Simulation summary

According to r2SCAN meta-GGA, PdPt6Cu (Fm-3m) has a R at λ = 450 nm of 70 %, a R at λ = 550 nm of 76 %, a R at λ = 633 nm of 77 % and a R at λ = 650 nm of 77 %.
According to r2SCAN meta-GGA, Zn<sub>4</sub>Zr<sub>5</sub>Mg (P4/mmm) has a R at λ = 450 nm of 55 %, a R at λ = 550 nm of 59 %, a R at λ = 633 nm of 58 % and a R at λ = 650 nm of 57 %.
According to r2SCAN meta-GGA, Sn<sub>4</sub>PdRh<sub>2</sub> (R-3m) has a R at λ = 450 nm of 53 %, a R at λ = 550 nm of 49 %, a R at λ = 633 nm of 50 % and a R at λ = 650 nm of 51 %.
According to r2SCAN+rVV10, SrSn2Te4 (Cmcm) has a R at λ = 450 nm of 49 %, a R at λ = 550 nm of 45 %, a R at λ = 633 nm of 46 % and a R at λ = 650 nm of 46 %.
At the r2SCAN meta-GGA level, A15 IrTi<sub>3</sub> shows a R at λ = 450 nm of 54 %, a R at λ = 550 nm of 64 %, a R at λ = 633 nm of 65 % and a R at λ = 650 nm of 65 %.
At the r2SCAN meta-GGA level, Mg3Ru2PtSn3 (P-62m) shows a R at λ = 450 nm of 41 %, a R at λ = 550 nm of 43 %, a R at λ = 633 nm of 46 % and a R at λ = 650 nm of 47 %.
At the r2SCAN meta-GGA level, AlPt<sub>4</sub>Pd<sub>4</sub> (I4/mmm) shows a R at λ = 450 nm of 62 %, a R at λ = 550 nm of 68 %, a R at λ = 633 nm of 69 % and a R at λ = 650 nm of 69 %.
At the r2SCAN meta-GGA level, Ca3Ge2Si2 (Immm) shows a R at λ = 450 nm of 36 %, a R at λ = 550 nm of 29 %, a R at λ = 633 nm of 28 % and a R at λ = 650 nm of 28 %.
According to r2SCAN meta-GGA, Sc6Ge2Te3Se (C2/m) has a R at λ = 450 nm of 36 %, a R at λ = 550 nm of 37 %, a R at λ = 633 nm of 41 % and a R at λ = 650 nm of 42 %.
At the r2SCAN meta-GGA level, ZrTa3Ni2 (Fmm2) shows a R at λ = 450 nm of 53 %, a R at λ = 550 nm of 61 %, a R at λ = 633 nm of 62 % and a R at λ = 650 nm of 62 %.
According to r2SCAN+rVV10, Bi<sub>4</sub>PtPd<sub>2</sub> (C2/m) has a R at λ = 450 nm of 61 %, a R at λ = 550 nm of 68 %, a R at λ = 633 nm of 72 % and a R at λ = 650 nm of 72 %.
According to r2SCAN meta-GGA, BaPt2Zn4 (P42/mnm) has a R at λ = 450 nm of 51 %, a R at λ = 550 nm of 60 %, a R at λ = 633 nm of 56 % and a R at λ = 650 nm of 53 %.
According to r2SCAN meta-GGA, Rh<sub>4</sub>MgSe<sub>8</sub> (F-43m) has a R at λ = 450 nm of 42 %, a R at λ = 550 nm of 43 %, a R at λ = 633 nm of 41 % and a R at λ = 650 nm of 40 %.
At the r2SCAN meta-GGA level, AlIn<sub>3</sub>Mg<sub>4</sub>Ba<sub>2</sub> (P-4m2) shows a R at λ = 450 nm of 52 %, a R at λ = 550 nm of 49 %, a R at λ = 633 nm of 51 % and a R at λ = 650 nm of 51 %.
According to r2SCAN meta-GGA, Rh<sub>6</sub>Hf<sub>5</sub>Mg (Immm) has a R at λ = 450 nm of 35 %, a R at λ = 550 nm of 35 %, a R at λ = 633 nm of 47 % and a R at λ = 650 nm of 49 %.
According to r2SCAN meta-GGA, Ga<sub>2</sub>CuRhLa (P4/nmm) has a R at λ = 450 nm of 51 %, a R at λ = 550 nm of 58 %, a R at λ = 633 nm of 61 % and a R at λ = 650 nm of 61 %.
At the r2SCAN meta-GGA level, AuAgLa<sub>2</sub> (Pmc2<sub>1</sub>) shows a R at λ = 450 nm of 42 %, a R at λ = 550 nm of 57 %, a R at λ = 633 nm of 62 % and a R at λ = 650 nm of 62 %.
According to r2SCAN meta-GGA, NiMoB (P2<sub>1</sub>/m) has a R at λ = 450 nm of 55 %, a R at λ = 550 nm of 58 %, a R at λ = 633 nm of 58 % and a R at λ = 650 nm of 58 %.
According to r2SCAN meta-GGA, GaMgLa<sub>2</sub> (P4/mmm) has a R at λ = 450 nm of 62 %, a R at λ = 550 nm of 59 %, a R at λ = 633 nm of 60 % and a R at λ = 650 nm of 59 %.
According to r2SCAN meta-GGA, Ta4PtSi (P4/mcc) has a R at λ = 450 nm of 55 %, a R at λ = 550 nm of 54 %, a R at λ = 633 nm of 54 % and a R at λ = 650 nm of 55 %.
According to r2SCAN meta-GGA, ZnCu<sub>4</sub>Ca<sub>2</sub>Ge<sub>3</sub> (P-4m2) has a R at λ = 450 nm of 50 %, a R at λ = 550 nm of 58 %, a R at λ = 633 nm of 65 % and a R at λ = 650 nm of 66 %.
At the r2SCAN+rVV10 level, SnLa<sub>4</sub>AsTe<sub>2</sub> (P2/m) shows a R at λ = 450 nm of 34 %, a R at λ = 550 nm of 33 %, a R at λ = 633 nm of 30 % and a R at λ = 650 nm of 30 %.
According to r2SCAN meta-GGA, Ti2Pt9Ge (P4/mmm) has a R at λ = 450 nm of 64 %, a R at λ = 550 nm of 61 %, a R at λ = 633 nm of 59 % and a R at λ = 650 nm of 59 %.
At the r2SCAN+U level, Cr<sub>2</sub>MnBiO<sub>8</sub> (Cmmm) shows a R at λ = 450 nm of 26 %, a R at λ = 550 nm of 23 %, a R at λ = 633 nm of 25 % and a R at λ = 650 nm of 25 %.
At the r2SCAN meta-GGA level, SrCuF6 (R-3m) shows a R at λ = 450 nm of 20 %, a R at λ = 550 nm of 16 %, a R at λ = 633 nm of 14 % and a R at λ = 650 nm of 14 %.
According to r2SCAN meta-GGA, GaZnAg<sub>2</sub>S<sub>4</sub> (I-4) has a R at λ = 450 nm of 15 %, a R at λ = 550 nm of 12 %, a R at λ = 633 nm of 9 % and a R at λ = 650 nm of 9 %.
According to r2SCAN meta-GGA, Al<sub>4</sub>Cu<sub>2</sub>Ir (Cmmm) has a R at λ = 450 nm of 52 %, a R at λ = 550 nm of 47 %, a R at λ = 633 nm of 45 % and a R at λ = 650 nm of 45 %.
According to r2SCAN meta-GGA, Ti2Ta2Zn (Fmmm) has a R at λ = 450 nm of 49 %, a R at λ = 550 nm of 49 %, a R at λ = 633 nm of 51 % and a R at λ = 650 nm of 53 %.
According to r2SCAN meta-GGA, Pd<sub>8</sub>GeP<sub>2</sub> (C2/m) has a R at λ = 450 nm of 47 %, a R at λ = 550 nm of 54 %, a R at λ = 633 nm of 55 % and a R at λ = 650 nm of 56 %.
At the r2SCAN meta-GGA level, InZn<sub>2</sub>AgSr (Imm2) shows a R at λ = 450 nm of 57 %, a R at λ = 550 nm of 74 %, a R at λ = 633 nm of 73 % and a R at λ = 650 nm of 73 %.
According to r2SCAN meta-GGA, YNiGe3 (Cmmm) has a R at λ = 450 nm of 50 %, a R at λ = 550 nm of 54 %, a R at λ = 633 nm of 56 % and a R at λ = 650 nm of 57 %.
At the r2SCAN+rVV10 level, PaHIBr (R3m) shows a R at λ = 450 nm of 15 %, a R at λ = 550 nm of 11 %, a R at λ = 633 nm of 10 % and a R at λ = 650 nm of 10 %.